We ran PBEsol + Kubo-Greenwood on carbon atoms randomly occupying silicon lattice sites in tungsten silicide (WSi₂) (I4/mmm) (3.2 per 100 lattice sites, or 5% of the Si sites, atoms at rest, averaged over directions) (remark: not checked against measurements; over 15% unsure, as the sampled cells differ; the extrapolation to zero broadening is over 20% unsure; the cells have too few levels near the Fermi level for a sure extrapolation; the host has few or slow carriers, so it may be off severalfold; many defects may have changed form on relaxing) and found that its electrical resistivity in the T → 0 limit is 29.8 μΩ cm and its specific residual resistivity of the defects ρ_0/c is 9.4 μΩ cm per % of sites. We ran PBEsol + Kubo-Greenwood on H atoms randomly occupying interstitial sites in intermetallic IrAl (Pm-3m) (6.1 per 100 lattice sites, atoms at rest, averaged over directions) (remark: not checked against measurements; over 15% unsure, as the sampled cells differ; the extrapolation to zero broadening is over 20% unsure; spin-orbit coupling, which is left out, would probably raise it; a cell changed shape, which a film might not allow; not fully relaxed) and found that its electrical resistivity in the T → 0 limit is 33.5 μΩ cm and its specific residual resistivity of the defects ρ_0/c is 5.5 μΩ cm per % of sites.